DFT results

Compound, System, Functional, Remark, Result
otherwise H-covered Ge(110), "reaction SiH2Cl2(g) → SiHCl2* + H* (dissociative adsorption) at two bonded surface atoms (bare Ge and bare Ge), 1.36 nm² cell", transition-state theory on HSE06-D3(BJ)//r2SCAN+rVV10 with a ωB97M-V cluster correction, r2SCAN+rVV10 missed its lab check on barriers, "log10(rate/s⁻¹) per free site from the gas at 1 Torr, 300 °C -3.5; log10(rate/s⁻¹) per free site from the gas at 1 Torr, 400 °C -2.8; log10(rate/s⁻¹) per free site from the gas at 1 Torr, 500 °C -2.3; log10 of the rate constant in s⁻¹ from the adsorbed state at 300 °C 3.4; log10 of the rate constant in s⁻¹ from the adsorbed state at 400 °C 4.6; log10 of the rate constant in s⁻¹ from the adsorbed state at 500 °C 5.5"
"Si0.5Ge0.5(100)-(2×1), with one H on each dimer atom", "reaction Si-H* + AlMe3 → Si-AlMe2* + CH4 (ligand exchange on a hydrogen-ended surface), 1.22 nm² cell", transition-state theory on ωB97M-V//r2SCAN+rVV10 with a CCSD(T) cluster correction, not checked against measurements; one random arrangement of the alloy, "log10(rate/s⁻¹) per free site from the gas at 1 Torr, 100 °C -9.5; log10(rate/s⁻¹) per free site from the gas at 1 Torr, 200 °C -7.4; log10(rate/s⁻¹) per free site from the gas at 1 Torr, 300 °C -6.0; log10(rate/s⁻¹) per free site from the gas at 1 Torr, 400 °C -5.0; log10 of the rate constant in s⁻¹ from the adsorbed state at 100 °C -4.0; log10 of the rate constant in s⁻¹ from the adsorbed state at 200 °C -0.5"
(2×1)-reconstructed Si(100) surface with each dimer atom capped by a single F, "etch step (*O)(*Si)(*SiF)SiF + HF(g) → (*Si)(*SiF)SiF2···*OH (HF adding across the Si-O back bond; O inserted in one of its back bonds), 1.18 nm² cell", transition-state theory on HSE06-D3(BJ)//r2SCAN+rVV10 with a ωB97M-V cluster correction, r2SCAN+rVV10 missed its lab check on barriers, log10(r/s⁻¹) for barrier crossing per vacant site from the gas at 1 Torr and 25 °C -11.7; log10(r/s⁻¹) for barrier crossing per vacant site from the gas at 1 Torr and 250 °C -5.5; log10(r/s⁻¹) for barrier crossing per vacant site from the gas at 1 Torr and 600 °C -2.2; log10 of the rate constant in s⁻¹ for reaction from the adsorbed state at 25 °C -7.8; log10 of the rate constant in s⁻¹ for reaction from the adsorbed state at 250 °C 0.6; log10 of the rate constant in s⁻¹ for reaction from the adsorbed state at 600 °C 5.0
α-cristobalite SiO2(101) with 4.9 single silanols per nm², "reaction O-SiMe3* + ZrCl4 → O-ZrCl3* + SiMe3Cl (inhibitor's displacement; following O-H* + SiMe3(NMe2) → O-SiMe3* + HNMe2; the grafted Si is bonded to one O of the surface), 1.63 nm² cell", transition-state theory on ωB97M-V//r2SCAN+rVV10, not checked against measurements; a higher saddle may lie on the way, "log10(rate/s⁻¹) per free site from the gas at 1 Torr, 300 °C -6.2; log10(rate/s⁻¹) per free site from the gas at 1 Torr, 400 °C -5.4; log10 of the rate constant in s⁻¹ from the adsorbed state at 100 °C -12.6; log10 of the rate constant in s⁻¹ from the adsorbed state at 200 °C -7.6; log10 of the rate constant in s⁻¹ from the adsorbed state at 300 °C -4.3; log10 of the rate constant in s⁻¹ from the adsorbed state at 400 °C -2.0"
clean Si(001)-(2×1) with a subsurface Ga atom under the reaction site, "reaction SiH3CH3(g) → SiH2CH3* + H* (dissociative adsorption) at the two atoms of one dimer (bare Si and bare Si), 2.36 nm² cell", transition-state theory on rev-vdW-DF2//r2SCAN+rVV10, r2SCAN+rVV10 missed its lab check on barriers, "log10(rate/s⁻¹) per free site from the gas at 1 Torr, 400 °C 2.1; log10(rate/s⁻¹) per free site from the gas at 1 Torr, 600 °C 2.1; log10(rate/s⁻¹) per free site from the gas at 1 Torr, 800 °C 2.1; log10(rate/s⁻¹) per free site from the gas at 1 Torr, 1000 °C 2.1; log10 of the rate constant in s⁻¹ from the adsorbed state at 400 °C 9.1; log10 of the rate constant in s⁻¹ from the adsorbed state at 600 °C 9.8"
clean GaP(001)-2×4 with mixed dimers, "reaction SiH4(g) → SiH3* + H* (dissociative adsorption; SiH3 goes to the P atom and H to the Ga atom) at the two atoms of one dimer (bare Ga and bare P), 2.36 nm² cell", transition-state theory on r2SCAN+rVV10, this method missed its lab check on barriers, "log10(rate/s⁻¹) per free site from the gas at 1 Torr, 400 °C -0.1; log10(rate/s⁻¹) per free site from the gas at 1 Torr, 550 °C 0.5; log10(rate/s⁻¹) per free site from the gas at 1 Torr, 700 °C 0.9; log10 of the rate constant in s⁻¹ from the adsorbed state at 400 °C 7.4; log10 of the rate constant in s⁻¹ from the adsorbed state at 550 °C 8.2"
H-covered GaN(0001), "reaction CH3(g) + H* → CH4(g) (abstraction by a radical) at a surface Ga atom, H on three top atoms in four, 1.05 nm² cell", transition-state theory on rev-vdW-DF2//r2SCAN+rVV10, r2SCAN+rVV10 missed its lab check on barriers, "log10(rate/s⁻¹) per free site from the gas at 1 Torr, 700 °C 3.5; log10(rate/s⁻¹) per free site from the gas at 1 Torr, 900 °C 3.5; log10(rate/s⁻¹) per free site from the gas at 1 Torr, 1100 °C 3.5; log10 of the rate constant in s⁻¹ from the adsorbed state at 700 °C 9.3; log10 of the rate constant in s⁻¹ from the adsorbed state at 900 °C 10.0; log10 of the rate constant in s⁻¹ from the adsorbed state at 1100 °C 10.4"
β-Si₃N₄(0001) slab capped with 6.0 NH₂/nm² and 6.0 NH/nm², "etch step (*N)SnF3 + HF(g) → *NH + SnF4(g) (HF breaking the last Sn-N back bond; once the site has reacted with 2 HF; Sn in place of the reacting Si atom; the site also has a dative bond to *NH; the site also has a dative bond to *NH2), 1.50 nm² cell", transition-state theory on HSE06-D3(BJ)//r2SCAN+rVV10 with a ωB97M-V cluster correction, r2SCAN+rVV10 missed its lab check on barriers; the products lie above the transition state, log10(r/s⁻¹) for barrier crossing per vacant site from the gas at 1 Torr and 250 °C -3.3; log10(r/s⁻¹) for barrier crossing per vacant site from the gas at 1 Torr and 600 °C -1.0; log10 of the rate constant in s⁻¹ for reaction from the adsorbed state at 25 °C -8.5; log10 of the rate constant in s⁻¹ for reaction from the adsorbed state at 250 °C 0.4; log10 of the rate constant in s⁻¹ for reaction from the adsorbed state at 600 °C 5.1